Simulation summary

interstitial molecular O2 in amorphous InGaZnO4 quenched at 270 K/ps, cavity-adjacent position occupied in the 0 charge state by spin-triplet O2, with a 2.52 Å In–O bond and the second O uncoordinated by metal; HSE06 (relaxed in HSE06) (remark: a learned potential made the glass; not checked against measurements, and a related check on crystals missed; one site in one model); (0/−2) defect level below the bottom of the conduction band 0.46 eV; (0/−1) defect level below the bottom of the conduction band 0.71 eV; (−1/−2) defect level below the bottom of the conduction band 0.20 eV